Computed values

| compound | space group | case | theory | remark | result |
|---|---|---|---|---|---|
| CsRbH2 | P4/mmm | Ba substituting for Cs, 1 in 8 | DFT-LDA | - | calculated max. energy gap near E_F 1.918 eV; calculated ε(lowest unoccupied) − ε(highest occupied) 0.000 eV |
| CuH₆IrK₂ | P3̄m1, No. 164 | (112̄0)-oriented surface, 5.6 Å film | GGA-PBEsol | - | electron affinity (EA) 1.51 eV |
| ZrTa2Ir9 | P4/mmm | neutral H interstitial, 24-atom cell | r²SCAN | - | maximum host-atom displacement 0.043 Å |
| CsI₃Mg | P6₃/mmc, No. 194 | Te-on-I substitution, 1 in 18 | r²SCAN | - | unit-cell parameter a 8.318 Å; c 7.035 Å; mean dopant-site bond length (CN = 2) 2.867 Å; volumetric strain based on volume per atom 0.075 % |
| CLaSc | Pmmn, No. 59 | (010)-oriented surface, 18.3 Å film | HSE | - | vacuum work function 2.64 eV |
| CaIrNiP₂ | I4̄m2, No. 119 | (100)-oriented surface, 3.9 Å film | DFT-LDA | - | electronic density of states near the Fermi level (within about 0.2 eV) 0.667 states/eV per atom |
| CoI₁₂Y₇ | R3̄, No. 148 | - | TASK | - | calculated max. energy gap near E_F 1.117 eV; calculated ε(lowest unoccupied) − ε(highest occupied) 0.938 eV |
| H₃LiO₂ | C2/m, No. 12 | neutral missing H atom (site 2 of 2), 48-atom cell, from the pure elements | rVV10 | - | formation enthalpy 2.89 eV |
| Al8Si | I4/mmm | (101) surface, 7.2 Å film | r²SCAN | doubtful | electronic density of states near the Fermi level (within about 0.2 eV) 0.459 states/eV per atom |
| Ag₄CoSc₅ | P4/mmm, No. 123 | - | GGA-PBEsol | - | electronic density of states near the Fermi level (within about 0.2 eV) 0.861 states/eV per atom; electron spin polarization in an energy window around E_F -1.96 %; maximum site-projected spin moment 0.742 μB |
| NbO₁₀VW₂ | C2, No. 5 | - | r²SCAN | - | net spin moment 0.14 μB/atom |
| Co₃IrNi | R3m, No. 160 | (112̄0)-oriented surface, 3.8 Å film | BEEF-vdW | - | calculated VBM–CBM gap 0.00 eV |
| Mo₄V | C2/m, No. 12 | (010)-oriented surface, 4.4 Å film | rev-vdW-DF2 | doubtful: it includes the strain energy of another functional's geometry | surface energy per unit area 3.12 J/m^2 |
| CuRhTi₆ | I4/mmm, No. 139 | (100)-oriented surface, 10.6 Å film | PET-MAD-S 1.6 (machine-learned potential) | - | surface energy per unit area 2.05 J/m^2 |
| Sr7Ca3 | P-1 | (001) surface, 10.2 Å film | r²SCAN | - | surface energy per unit area 0.48 J/m^2 |
| Au₂Mg₃Y₂ | Cmmm, No. 65 | - | r²SCAN | - | formation energy from the elements -0.53 eV per atom |